First-principles data

Q: What does r²SCAN give for Nb substituting for Ge (site 2 of 2) in ZrGe3O8 (space group Immm) (1 in 6)?
A: The substitution energy is -2.9 eV.

Task: estimate the HSEsol result for the BaZnOS(100) surface (space group Cmcm) (t_film = 5.9 Å).
Answer: calculated smallest direct gap 3.223 eV

Task: estimate the GGA-PBEsol result for ScNbGa2Sb2 (space group Amm2).
Answer: volume 19 Å³ per atom

Q: What does GGA-PBE give for manganese substituting for magnesium (Mn_Mg) in barium magnesium indium germanide (Ba2MgInGe2) (space group Pmm2) (1 out of 4)?
A: The density of states within about 0.4 eV of the Fermi level is 0.478 states/eV per atom, the spin polarisation near the Fermi level is -11.45 %, the net spin moment of the cell is 3.567 μB and the largest spin moment on one atom is 3.955 μB.

Task: estimate the r²SCAN result for the ordered W0.6Mo0.4(001) surface (space group C2/m) (t_film = 5.0 Å).
Answer: density of states within about 0.2 eV of the Fermi level 0.844 states/eV per atom

Task: estimate the GGA-PBEsol result for the (100) surface of orthorhombic PtSi (space group Pnma) (5.6 Å film).
Answer: mean distance to the nearest neighbour 2.376 Å, distance between the film's outermost nuclei 4.490 Å and shortest distance between two atoms 2.358 Å

Task: estimate the PET-OMat-S (machine-learned potential) result for a neutral boron-on-aluminum antisite (B_Al) (site 2 of 2) in AlBN2 (space group P3m1) ((0001) biaxial strain ε = -2% (indexed on the ordered crystal's axes), 32 atoms per cell, elemental reference states).
Answer: defect formation energy -0.2 eV

Task: estimate the GGA-PBE result for yttrium scandium aluminum nitride (YScAl4N6) (space group Cm).
Answer: density 4.417 g/cm³, mean distance to the nearest neighbour 2.077 Å, lattice constant a 15.81 Å, lattice constant b 3.044 Å, lattice constant c 5.389 Å and β of the conventional cell 109.1 °

Q: What does HSE06@PBE give for the antifluorite Li2Se(111) surface (t_film = 17.4 Å)?
A: The ionization potential is 5.1 eV.

Task: estimate the PBEsol+D3(BJ) result for Cl substituting for S (site 3 of 3) in Mg4S3Te (space group P3m1) (16.7% Cl) (remark: doubtful).
Answer: net spin moment of the cell 0.225 μB and largest spin moment on one atom 0.028 μB

Task: estimate the r2SCAN+D4 result for BiSbSTe2 (space group R3m).
Answer: mean electron mass 0.39 electron masses

Task: estimate the GGA-PBE result for a 2D sheet of manganese tin chloride (MnSnCl6) (space group R3) (2-layer-thick film).
Answer: largest spin moment on one atom 4.354 μB